DFT results

At the PET-OMat-S (machine-learned potential) level, La4FeCuO8 (Cmmm) ((010) biaxial strain, ε = -0.8%) shows a strain energy of 1.618 meV per atom and an average of the two in-plane principal stresses (tension taken as positive) of -2.178 GPa.